DFT results

At the PBE level, IrSn2 in Fm-3m shows a K0 of 112 GPa.